Relaxed structures from a DFT study of EtOH adsorbed on Ge(111), with one H on each top Ge atom

They can include metastable forms and reference structures, such as a clean host or a free molecule. Learned potentials proposed many of the starting structures, and made any amorphous part.

A slab (C2Ge54H24O), relaxed in r2SCAN+rVV10 with the first 27 atoms held:
81
Lattice="11.9997 0 0 -5.9999 10.3921 0 0 0 31" pbc="T T F"
H 0 0 5
H 4 0 5
H 8 0 5
H -2 3.464 5
H 2 3.464 5
H 6 3.464 5
H -4 6.928 5
H 0 6.928 5
H 4 6.928 5
Ge 0 0 6.541
Ge 4 0 6.541
Ge 8 0 6.541
Ge -2 3.464 6.541
Ge 2 3.464 6.541
Ge 6 3.464 6.541
Ge -4 6.928 6.541
Ge 0 6.928 6.541
Ge 4 6.928 6.541
Ge 0 2.309 7.358
Ge 4 2.309 7.358
Ge 8 2.309 7.358
Ge -2 5.773 7.358
Ge 2 5.773 7.358
Ge 6 5.773 7.358
Ge -4 9.237 7.358
Ge 0 9.237 7.358
Ge 4 9.237 7.358
Ge 0.004 2.308 9.794
Ge 4.003 2.308 9.794
Ge 8.001 2.311 9.796
Ge -1.999 5.774 9.797
Ge 2.003 5.772 9.794
Ge 6.004 5.77 9.795
Ge -3.995 9.235 9.794
Ge 0.001 9.235 9.795
Ge 4 9.234 9.789
Ge 10.003 1.149 10.6
Ge 2.005 1.151 10.611
Ge 6.004 1.152 10.612
Ge 0.004 4.618 10.61
Ge 4.005 4.616 10.612
Ge 8.005 4.618 10.625
Ge -1.995 8.081 10.62
Ge 2.003 8.08 10.609
Ge 6.002 8.082 10.6
Ge 10.007 1.138 13.034
Ge 2.005 8.076 13.047
Ge 6.005 8.078 13.034
Ge 2.008 1.149 13.051
Ge 6.005 1.15 13.052
Ge 0.012 4.62 13.05
Ge 4.007 4.617 13.053
Ge 8.004 4.623 13.072
Ge -1.994 8.078 13.062
Ge -1.987 3.445 13.81
Ge 2.009 3.458 13.833
Ge 6.005 3.457 13.839
Ge -4.001 6.938 13.841
Ge 0.01 6.927 13.844
Ge 4.009 6.927 13.829
Ge -5.992 10.383 13.825
Ge -1.992 10.388 13.84
Ge 2.008 10.385 13.829
H 4.01 0.001 15.381
H 5.996 3.45 15.382
H 10.039 3.384 15.356
H 2.007 3.459 15.376
H 0.036 6.928 15.383
H 4.018 6.93 15.371
H 7.963 6.979 15.374
H 2.019 10.389 15.371
H 6.001 10.379 15.367
H -1.555 5.147 16.326
H 8.128 4.812 16.545
O -2.054 5.782 16.851
C 8.795 5.115 17.366
H 7.791 6.974 17.758
H 9.089 4.205 17.904
C 8.082 6.068 18.293
H 7.183 5.604 18.701
H -3.266 6.355 19.119

A slab (C2Ge54H24O), relaxed in r2SCAN+rVV10 with the first 27 atoms held:
81
Lattice="11.9997 0 0 -5.9999 10.3921 0 0 0 31" pbc="T T F"
H 0 0 5
H 4 0 5
H 8 0 5
H -2 3.464 5
H 2 3.464 5
H 6 3.464 5
H -4 6.928 5
H 0 6.928 5
H 4 6.928 5
Ge 0 0 6.541
Ge 4 0 6.541
Ge 8 0 6.541
Ge -2 3.464 6.541
Ge 2 3.464 6.541
Ge 6 3.464 6.541
Ge -4 6.928 6.541
Ge 0 6.928 6.541
Ge 4 6.928 6.541
Ge 0 2.309 7.358
Ge 4 2.309 7.358
Ge 8 2.309 7.358
Ge -2 5.773 7.358
Ge 2 5.773 7.358
Ge 6 5.773 7.358
Ge -4 9.237 7.358
Ge 0 9.237 7.358
Ge 4 9.237 7.358
Ge 0.001 2.307 9.794
Ge 4.003 2.309 9.794
Ge 8.003 2.307 9.795
Ge -1.998 5.77 9.794
Ge 2.003 5.774 9.797
Ge 6.002 5.771 9.794
Ge -3.999 9.239 9.788
Ge 0.008 9.235 9.796
Ge 3.998 9.235 9.796
Ge 2.004 1.154 10.608
Ge 6.004 1.152 10.611
Ge 10.003 1.151 10.615
Ge 0.005 4.616 10.612
Ge 4.003 4.617 10.615
Ge 8.003 4.616 10.612
Ge -1.999 8.083 10.594
Ge 2.004 8.078 10.633
Ge 6.005 8.082 10.601
Ge 2.004 1.151 13.046
Ge -2.005 8.086 13.026
Ge 6.008 8.082 13.034
Ge 6.01 1.15 13.05
Ge 10.004 1.148 13.056
Ge 0.004 4.61 13.054
Ge 4.009 4.62 13.056
Ge 8.005 4.615 13.052
Ge 2.015 8.078 13.084
Ge -1.995 3.458 13.837
Ge 2.01 3.457 13.833
Ge 6.007 3.458 13.835
Ge -3.994 6.927 13.823
Ge -0.012 6.928 13.809
Ge 4.027 6.926 13.845
Ge -5.992 10.385 13.832
Ge -1.993 10.388 13.825
Ge 2.006 10.391 13.852
H 8.002 0.016 15.393
H 2.008 3.434 15.376
H -1.99 3.461 15.38
H 6.011 3.456 15.377
H -3.986 6.937 15.366
H -0.098 6.931 15.352
H 4.096 6.936 15.378
H -5.984 10.377 15.374
H -1.991 10.372 15.368
H 1.952 5.828 16.21
H 1.156 7.991 16.638
O 2.017 7.754 16.998
C 2.029 6.341 17.18
H 3.015 6.11 17.587
H -0.052 6.085 17.699
C 0.936 5.861 18.111
H 0.999 4.779 18.252
H 1.018 6.345 19.085

A slab (C2Ge54H24O), relaxed in r2SCAN+rVV10 with the first 27 atoms held:
81
Lattice="11.9997 0 0 -5.9999 10.3921 0 0 0 31" pbc="T T F"
H 0 0 5
H 4 0 5
H 8 0 5
H -2 3.464 5
H 2 3.464 5
H 6 3.464 5
H -4 6.928 5
H 0 6.928 5
H 4 6.928 5
Ge 0 0 6.541
Ge 4 0 6.541
Ge 8 0 6.541
Ge -2 3.464 6.541
Ge 2 3.464 6.541
Ge 6 3.464 6.541
Ge -4 6.928 6.541
Ge 0 6.928 6.541
Ge 4 6.928 6.541
Ge 0 2.309 7.358
Ge 4 2.309 7.358
Ge 8 2.309 7.358
Ge -2 5.773 7.358
Ge 2 5.773 7.358
Ge 6 5.773 7.358
Ge -4 9.237 7.358
Ge 0 9.237 7.358
Ge 4 9.237 7.358
Ge 0.003 2.308 9.794
Ge 4.002 2.307 9.794
Ge 8.003 2.31 9.797
Ge -2.001 5.771 9.796
Ge 2.001 5.775 9.79
Ge 6.006 5.771 9.796
Ge -3.997 9.236 9.794
Ge 0.001 9.235 9.795
Ge 4.003 9.236 9.793
Ge 2.003 1.152 10.611
Ge 6.005 1.152 10.61
Ge 10.004 1.151 10.61
Ge 0.005 4.618 10.603
Ge 4.002 4.619 10.6
Ge 8.004 4.615 10.629
Ge -1.997 8.079 10.614
Ge 2.004 8.082 10.611
Ge 6.004 8.08 10.61
Ge 10.009 1.154 13.049
Ge 0.007 4.618 13.038
Ge 3.997 4.621 13.035
Ge 6.009 8.079 13.048
Ge 6.005 1.144 13.051
Ge 2.005 1.151 13.051
Ge 8.014 4.615 13.078
Ge -1.994 8.077 13.055
Ge 2.004 8.08 13.051
Ge -1.976 3.458 13.839
Ge 2.005 3.462 13.827
Ge 5.992 3.46 13.813
Ge -3.994 6.93 13.847
Ge 0.007 6.921 13.835
Ge 4.008 6.925 13.828
Ge -5.993 10.387 13.833
Ge -1.995 10.386 13.836
Ge 2.012 10.389 13.833
H -1.923 3.458 15.372
H 2.011 3.469 15.369
H 5.93 3.454 15.359
H -3.998 6.949 15.387
H 0.012 6.913 15.376
H 4.013 6.912 15.371
H -5.993 10.386 15.375
H -1.99 10.389 15.378
H 2.012 10.382 15.376
H 7.272 4.651 16.418
H 8.123 2.47 16.477
O 8.057 4.497 16.953
C 8.051 3.128 17.356
H 10.162 3.152 17.756
H 7.114 2.885 17.872
C 9.231 2.909 18.27
H 9.275 1.868 18.593
H 9.153 3.546 19.152

A slab (C2Ge54H24O), relaxed in r2SCAN+rVV10 with the first 27 atoms held:
81
Lattice="11.9997 0 0 -5.9999 10.3921 0 0 0 31" pbc="T T F"
H 0 0 5
H 4 0 5
H 8 0 5
H -2 3.464 5
H 2 3.464 5
H 6 3.464 5
H -4 6.928 5
H 0 6.928 5
H 4 6.928 5
Ge 0 0 6.541
Ge 4 0 6.541
Ge 8 0 6.541
Ge -2 3.464 6.541
Ge 2 3.464 6.541
Ge 6 3.464 6.541
Ge -4 6.928 6.541
Ge 0 6.928 6.541
Ge 4 6.928 6.541
Ge 0 2.309 7.358
Ge 4 2.309 7.358
Ge 8 2.309 7.358
Ge -2 5.773 7.358
Ge 2 5.773 7.358
Ge 6 5.773 7.358
Ge -4 9.237 7.358
Ge 0 9.237 7.358
Ge 4 9.237 7.358
Ge 0.007 2.306 9.796
Ge 3.999 2.307 9.796
Ge 8.001 2.309 9.786
Ge -1.999 5.775 9.794
Ge 2.002 5.772 9.794
Ge 6.002 5.773 9.794
Ge -3.996 9.237 9.799
Ge -0.001 9.233 9.795
Ge 4.003 9.233 9.794
Ge 2.005 1.15 10.633
Ge 6.005 1.153 10.597
Ge 10.001 1.153 10.596
Ge 0.002 4.617 10.608
Ge 4.003 4.616 10.61
Ge 8.003 4.614 10.602
Ge -1.998 8.081 10.626
Ge 2.002 8.08 10.611
Ge 6.005 8.08 10.616
Ge 6.002 1.15 13.029
Ge 9.995 1.155 13.03
Ge 0.001 4.617 13.046
Ge 4.006 4.615 13.049
Ge 8.002 4.616 13.037
Ge 2.011 1.149 13.085
Ge -2.002 8.077 13.072
Ge 2.002 8.079 13.05
Ge 6.01 8.071 13.059
Ge 8.001 0 13.82
Ge 2.003 3.471 13.835
Ge 6.009 3.454 13.822
Ge 10 3.459 13.822
Ge 0.005 6.923 13.838
Ge 4.004 6.923 13.832
Ge -1.976 10.387 13.849
Ge 5.988 10.39 13.818
Ge 8.005 6.91 13.851
H 4.109 0.023 15.382
H 8.006 0.009 15.363
H 11.904 0.017 15.363
H 6.013 3.447 15.365
H 10.001 3.449 15.365
H 2.003 3.503 15.377
H 0.019 6.913 15.38
H 4.005 6.921 15.376
H 7.995 6.857 15.385
H -4.89 9.277 16.562
H 2.427 1.417 16.677
O -3.942 9.134 16.665
C 2.072 0.995 17.618
H 0.983 1.08 17.64
H -2.404 9.865 17.735
C -3.493 9.942 17.75
H 2.47 1.596 18.439
H -3.839 9.521 18.703
